DFT results

## the Σ19 (32-50)[0001] symmetric tilt grain boundary in hcp Ru
DFT-r2SCAN results
remark: this method missed its lab check; a lower structure may exist
grain boundary energy: 1.664 J m⁻²
excess volume per unit interface area: 0.21 angstrom

## gas-phase reaction Li(mmp) → Li + mmp, mmp: 1-methoxy-2-methyl-2-propoxo
r2SCAN-D4//PBE0-D3(BJ) results
remark: not checked against measurements
ΔH_diss(298 K) of the bond: 384.7 kJ mol⁻¹

## non-crystalline InGaZnO4 formed by cooling at 270 kelvin per picosecond, In atom (bonded to 5 O; 3.58 Å from the defect) at interstitial H (charge +1; as a hydroxyl; nearest metals In at 2.7 Å, Zn at 2.8 Å, In at 2.8 Å, In at 3.1 Å and In at 3.1 Å)
DFT-r2SCAN results
remark: not checked against measurements; a learned potential made the glass; includes a lasting rearrangement of the glass; without the cell's charged background, about 0.2 eV higher per unit of positive charge; with the core hole its sign may differ
initial-state In 1s core-level shift (CLS) from the mean In binding energy in the defect-free film: 0.14 eV
change in the atom's initial-state In 1s binding energy on introducing the defect: -0.27 eV

## bare NiSi(010), in the setting Pnma, whose b is the shortest axis, Cl atom (bonded to Zr, and to Ni of the surface) of intact adsorbed ZrCl4, coverage 0.89 per nm²
RPBE ΔSCF on r2SCAN+rVV10 geometries results
remark: not checked against measurements; the thin slab distorts; the surface is metastable, as it has a lower form; a bond of the surface opens
Cl 2p3/2 binding energy shift relative to Cl bonded to Zr in gas-phase ZrCl4 (work function of the adsorbate-free surface added): -2.77 eV

## (0001)-oriented β-Si3N4 with surface concentrations of 6.0 × 10¹⁴ NH2/cm² and 6.0 × 10¹⁴ NH/cm², C atom (bonded to H, 2 C and Mg; one of 7 alike) of intact adsorbed MgCp2, adsorbed at a surface density of 0.67 × 10¹⁴ per cm²
HSE06 ΔSCF on r2SCAN+rVV10 geometries results
remark: its lab check passed, but had no case like this; partly dissociated, with a bond stretched by over 18%
binding energy E_b of the carbon 1s level with respect to the vacuum level of the surface without adsorbates (calibrated to one measured line): 288.02 eV

## gaseous TiBr⁻, triplet, anion of: titanium monobromide
ωB97X-D3(BJ) results
zero-point vibrational energy (ZPVE): 0.014 eV
ω_e: 229 cm-1

## gaseous Mo(CH2CHCHCH2)3, N2 bath gas at 100 Pa, reactant at 10 Pa
unimolecular rate theory on CCSD(T)//PBE0-D3(BJ) results
remark: the same calculation in ωB97M-V missed its lab check on main-group rates; the fastest channel needs a change of spin, so may be far slower; a ground state's spin is unsure
log10 of the upper-bound overall first-order rate of one-step unimolecular decomposition in s⁻¹ at 100 °C: -4.4
log10 of the upper-bound overall first-order rate of one-step unimolecular decomposition in s⁻¹ at 200 °C: 1.0
log10 of the upper-bound overall first-order rate of one-step unimolecular decomposition in s⁻¹ at 300 °C: 4.5
log10 of the upper-bound overall first-order rate of one-step unimolecular decomposition in s⁻¹ at 400 °C: 6.1
temperature at which the maximum estimate of the total one-step unimolecular dissociation rate reaches 0.01 s⁻¹: 140 °C

## a-Al2SiO5, reaction Si-O + NH3 → Si-NH2 + H-O of one molecule with one Si-O bond, averaged over 3 representative bonds
r2SCAN on r2SCAN+rVV10 geometries results
remark: the same calculation in r2SCAN+rVV10 missed its lab check on reaction energies; a learned potential made the glass; the search is unsure in glasses with a metal; at some sites the attacked bond doesn't fully break
net reaction energy E_rxn (reference: molecule in vacuum and empty glass matrix, negative values favorable): 1.50 eV

## rutile SnO2, oxygen vacancy adjacent to a substitutional fluorine impurity at the oxygen site (V_O–F_O), minimum-energy configuration at every charge state
DD-r2SCAN results
remark: the pair may not be bound; not checked against measurements
relaxation volume ΔV_rel of the +3 charge state, Fermi energy at the valence band edge: 1.9 Å3
V_rel (q = +3, E_F = CBM): 27.8 Å3
sensitivity of the defect formation energy to biaxial tensile strain in the (001) plane, charge state +3, electron chemical potential at the VBM: 44 meV/%
strain sensitivity of the defect formation energy under [100] uniaxial tensile stress, signed minimum over orientations (q = +3, Fermi level at VBM): 6 meV/%
max. dE_f/dε over orientations (uniaxial stress ∥ [100], tensile ε > 0, q = +3, E_F = E_VBM): 11 meV/%

## aqueous conversion of [VCl(OH)(H2O)4]⁺ (octahedral, triplet) to [VCl(OH)(H2O)3]⁺ (trigonal bipyramidal, triplet), reaction balanced with liquid water
ωB97M-V/SMD//B3LYP-D4 with no outer waters results
remark: not checked against measurements
standard-state Gibbs free energy change (25 °C): 23.4 kJ mol⁻¹

## rutile GeO2, substitutional tungsten impurity at the germanium site (W_Ge), minimum-energy configuration at every charge state
DFT-r2SCAN results
remark: not checked against measurements
relaxation volume ΔV_rel of the +2 charge state, Fermi energy at the valence band edge: 7.1 Å3
V_rel (q = +2, E_F = CBM): 23.6 Å3
sensitivity of the defect formation energy to biaxial tensile strain in the (001) plane, charge state +2, electron chemical potential at the VBM: -133 meV/%
rate of change of formation energy with axial tensile strain, stress applied along [100] only, charge +2, electron chemical potential at the valence band maximum: -35 meV/%

## an isolated pair of neutral Ar and Ba atoms, lowest electronic state found, head-on collision, by centre-of-mass energy
scalar-relativistic CCSD(T) results
remark: not checked against measurements
turning-point distance for a collision energy of 1000 eV: 0.601 angstrom
turning-point distance for a collision energy of 3000 eV: 0.4093 angstrom

## gas-phase ion-pair formation e⁻ + HfCpF3 → HfF3⁺ + Cp⁻ + e⁻
B2GP-PLYP-D3(BJ)//ωB97X-D3(BJ) results
remark: not checked against measurements
thermochemical onset at 0 K: 10.70 eV

## gaseous GaCl2I, name: dichloroiodogallium
r2SCAN-D4//ωB97X-D3(BJ) results
remark: not checked against measurements
adiabatic ionization energy: 9.80 eV
adiabatic electron affinity: 2.11 eV

## Si(111), with one CH3 on each top Si atom, recoil ejection of CH3 from the surface, outward momentum normal to the surface imparted to the entire CH3 moiety, attached via 1 C–Si bond with its C lying 0.40 Å beneath the topmost atom, 1.15 nm² simulation cell, 0 K
r2SCAN molecular dynamics results
remark: not checked against measurements
kinetic energy left in the outward centre-of-mass motion of CH3 once free of the surface, estimated for a recoil of 3.687 eV: 0.09 eV
kinetic energy left in the outward centre-of-mass motion of CH3 once free of the surface, estimated for a recoil of 3.763 eV: 0.17 eV
kinetic energy left in the outward centre-of-mass motion of CH3 once free of the surface, estimated for a recoil of 4.24 eV: 0.67 eV
kinetic energy left in the outward centre-of-mass motion of CH3 once free of the surface, estimated for a recoil of 5.133 eV: 1.72 eV

## decomposition of surface-bound SiCl3N(CH3)2 to surface-bound N(CH3)2 and SiCl3 on silicon-terminated NbSi2(10-12)
harmonic transition-state theory on rev-vdW-DF2 results
remark: this method missed its lab check on barriers
log10 of the forward rate constant in s⁻¹ at 200 °C: 0.6
log10 of the forward rate constant in s⁻¹ at 300 °C: 2.6
log10 of the forward rate constant in s⁻¹ at 400 °C: 4.0
lg(k_rev/s⁻¹) at 300 °C, site-normalised, unit coverages: -5.3
log10 of the reaction probability per incident gas molecule at 300 °C: -9.3

## gas-phase reaction Ga(iPr-amd)3 + H2O → Ga(OH)(iPr-amd)2 + HiPr-amd, iPr-amd: N,N'-diisopropylacetamidinato
transition-state theory on ωB97M(2)//PBE0-D3(BJ) results
remark: not checked against measurements; the barrier from the reactants' complex may be much higher
base-10 logarithm of the per-molecule reaction rate in s⁻¹ at 200 °C and p(co-reactant) = 100 Pa: -2.3
base-10 logarithm of the per-molecule reaction rate in s⁻¹ at 300 °C and p(co-reactant) = 100 Pa: -1.6
base-10 logarithm of the per-molecule reaction rate in s⁻¹ at 400 °C and p(co-reactant) = 100 Pa: -1.1

## CuCl/Cu(111) adsorption system
rev-vdW-DF2 results
remark: this method missed its lab check on binding energies
harmonic free energy of adsorption at 10 Pa and 200 °C: -1.27 eV
harmonic free energy of adsorption at 10 Pa and 300 °C: -1.04 eV
harmonic free energy of adsorption at 10 Pa and 400 °C: -0.81 eV

## OSG (SiCOH) with one methyl group per Si atom (modeled as Si22C22O33H66), one triplet O2 molecule, at one supercell's bottleneck, with a closest O–H contact of 2.53 Å and its centre 1.19 Å from the nearest atom of the empty host
transition-state theory on r2SCAN+rVV10 results
remark: not checked against measurements; the glass is a bond-switching model; the search can miss sites where the gas takes an electron or reacts; what the saddle joins is unconfirmed; one of the path's saddles is unconfirmed, so the barrier may be too low; the top is approximate, as no saddle converged; uncertain by an order of magnitude or more; a real film may be far more permeable
log10 permeability coefficient (mol m⁻¹ s⁻¹ Pa⁻¹) for that cell at 25 °C, dilute gas: -16.0
log10 permeability coefficient (mol m⁻¹ s⁻¹ Pa⁻¹) for that cell at 200 °C, dilute gas: -15.3
log10 permeability coefficient (mol m⁻¹ s⁻¹ Pa⁻¹) for that cell at 400 °C, dilute gas: -14.8

## gas-phase reaction SiCl(CH3)3 + cyclo[NHSiH2NHSiH2] → Si(CH3)3(NHSiH2NHSiH2Cl), second reactant: a molecular model of a silazane ring of two Si; surface modeled: silicon nitride
ωB97M-V//ωB97X-D3(BJ) results
remark: not checked against measurements; a structure keeps a stray imaginary mode
ΔH_r(T = 298 K): -95.0 kJ mol⁻¹
reaction Gibbs energy Δ_rG at 100 °C and 1 bar: -39.1 kJ mol⁻¹
reaction Gibbs energy Δ_rG at 200 °C and 1 bar: -22.7 kJ mol⁻¹
reaction Gibbs energy Δ_rG at 300 °C and 1 bar: -6.3 kJ mol⁻¹
reaction Gibbs energy Δ_rG at 400 °C and 1 bar: 10.1 kJ mol⁻¹

## Sc–N bond cleavage in Sc(OH)2(H2O)-NHSc(OH)2(H2O) (a cluster model of ScN) by HCl in aqueous solution, 3 more waters included explicitly, 1 mol dm⁻³ etchant with its components already associated, metal first takes up the new ligand
r2SCAN-D4/SMD//B3LYP-D4 results
remark: this method missed its lab check; includes the metal's uptake of water; the metal may hold too few waters; forms with a further bridge, which can be much lower, were left out
reactant-complex free energy at 25 °C, referenced to the free reactants: -114.8 kJ mol⁻¹
Gibbs free energy change at 25 °C from the separated reactants to transition state 1 (Sc-Cl bond-forming step): -71.3 kJ mol⁻¹
free energy at 25 °C of the intermediate with the bond unbroken and a new non-aqua ligand on the metal centre, relative to the isolated reactants: -114.2 kJ mol⁻¹
Gibbs free energy of TS2 (Sc–N bond cleavage with H transfer) relative to the separated reactants at 25 °C: -63.4 kJ mol⁻¹
ΔG(separated reactants → product complex) at 25 °C: -152.6 kJ mol⁻¹

## an α-In2Se3-type monolayer of Ga2S3, uniform polarization reversal at fixed lattice
r2SCAN+rVV10 results
remark: not checked against measurements
switching barrier: 92.32 meV per 5-atom cell

## breaking of the Al-O bond by HCl(aq) in aluminum silicate modeled as the cluster Al(OH)2(H2O)-OSi(OH)3, 3 more waters included explicitly, 1 mol dm⁻³ etchant with its components already associated, metal first takes up the new ligand
DLPNO-CCSD(T)/CBS//B3LYP-D4 plus ωB97M-V/SMD solvation results
remark: this method missed its lab check; the metal has fewer neighbors than in many solids, so may react far more easily than its film; the metal may hold too few waters; ωB97M-V's barriers on metals are below measured ones; forms with a further bridge, which can be much lower, were left out
effective activation Gibbs energy at 25 °C (maximum rise above the lowest preceding minimum, reactants included): 48.7 kJ mol⁻¹
log10 of the reaction rate per bond in 1/s from the Eyring equation at 25 °C with the preassociated etchant complex at 1 M: 4.3

## Mo3Si [Pm-3n], interstitial Si
PBEsol + defect scattering theory results
remark: not checked against measurements; a host atom left its site as it relaxed
residual resistivity increase per at.% of defects, dilute limit: 31.6 μΩ cm per at.%

## Al3YN4 [Cm], sodium interstitial (Na_i), chemically ordered alloy
DD-RSH-CAM results
remark: a lower state may be missing; this method missed its lab check
(+1/0) charge transition level above the VBM: 4.08 eV
donor ionization energy (+1/0): 0.19 eV

## Ru at the Σ3 (112)[1-10] symmetric tilt grain boundary (coherent twin) in bcc Mo, substituting for Mo, 8.22 solute atoms per nm²
DFT-r2SCAN results
remark: the solute changed the boundary's structure
minimum Ru–Mo separation: 2.61 angstrom
shortest ruthenium-ruthenium distance: 2.73 angstrom
Ru solute Bader net charge: -0.64 e
solute-induced expansion normal to the boundary (relative to the clean boundary): -0.12 angstrom

## RhH(CO)(ads) → Rh(CO)(ads) + H(ads) on the Rh(111) surface
r2SCAN+rVV10//rev-vdW-DF2 results
remark: the same calculation in rev-vdW-DF2 missed its lab check; the slab's lower magnetic state isn't used
intrinsic activation energy of the surface step, from the adsorbed reactant: 0.34 eV

## I2(a) → 2 I(a) step on a TaSi2(10-12) slab with Si termination
harmonic transition-state theory on optB88-vdW//rev-vdW-DF2 results
remark: the same calculation in rev-vdW-DF2 missed its lab check on barriers; the saddle is mainly another motion than the bond's breaking
log10 of the forward rate constant in s⁻¹ at 200 °C: 11.8
log10 of the forward rate constant in s⁻¹ at 300 °C: 11.8
log10 of the forward rate constant in s⁻¹ at 400 °C: 11.9
log10 of the reaction probability per incident gas molecule at 300 °C: 0.0

## hydroxylated β-Ga2O3(010), with 5.8 terminal OH and 5.8 bridging OH per nm², reaction O-GaEt2* + H2O → O-GaEt(OH)* + C2H6 (co-reactant's ligand exchange; following O-H* + GaEt3 → O-GaEt2* + C2H6; the grafted Ga is bonded to one O and one OH of the surface), 1.37 nm² cell
transition-state theory on r2SCAN+rVV10 results
remark: this method missed its lab check on barriers; a higher saddle may lie on the way; a lower path may exist; the barrier may be largely the molecule's release from another site
log10 of the reaction rate per free site in s⁻¹ from the gas at 1 Torr and 200 °C: -2.6
log10 of the reaction rate per free site in s⁻¹ from the gas at 1 Torr and 300 °C: -1.8
log10 of the reaction rate per free site in s⁻¹ from the gas at 1 Torr and 400 °C: -1.2
log10(k/s⁻¹) from the adsorbed state at 100 °C: -4.1
log10(k/s⁻¹) from the adsorbed state at 200 °C: -0.6
log10(k/s⁻¹) from the adsorbed state at 300 °C: 1.8

## EtSH adsorbed on chlorinated rutile TiO2(110), with 2.6 terminal Cl and 2.6 bridging Cl per nm², non-dissociative adsorption, θ = 0.87 nm⁻²
rev-vdW-DF2//r2SCAN+rVV10 results
remark: not checked against measurements; depends on the slab's thickness
adsorption energy (negative if bound): -1.15 eV

## strontium- and germanium-codoped wurtzite AlN, with 4.17% and 4.17% of cation sites occupied, respectively, zero external stress, random alloy modelled by one Al44Sr2Ge2N48 SQS, no domain walls
DFT-r2SCAN results
remark: not checked against measurements
piezoelectric modulus e33: 1.45 C m⁻²
piezoelectric modulus e31: -0.49 C m⁻²
piezoelectric modulus e15: -0.35 C m⁻²
e31,f piezoelectric coefficient of a substrate-clamped film: -0.92 C m⁻²

## the aqueous oxidation of the Ge-Ge bond of GeF3-GeH3 (a cluster model of germanium) by H2O2, 3 further explicit waters, etchant at 1 mol/L, multistep oxidation
ωB97M-V/C-PCM//B3LYP-D4 results
remark: this method missed its lab check
reactant-complex free energy at 25 °C, referenced to the free reactants: 16.0 kJ mol⁻¹
ΔG‡ relative to separated reactants at 25 °C (TS1: Ge–O forming, Ge–Ge breaking, H transfer): 51.1 kJ mol⁻¹
Gibbs energy of the first intermediate relative to the separated reactants (with the bond broken and nothing in its place, 25 °C): 18.0 kJ/mol
G(INT2) − G(separated reactants) at 25 °C (bond cleaved, no new bond in its place): 14.3 kJ mol⁻¹
Gibbs energy of the third intermediate relative to the separated reactants (with the bond broken and nothing in its place, 25 °C): 13.1 kJ/mol
Gibbs energy of the fourth transition state relative to the separated reactants (Ge-O forms, O-O breaks and H transfer, 25 °C): 82.6 kJ/mol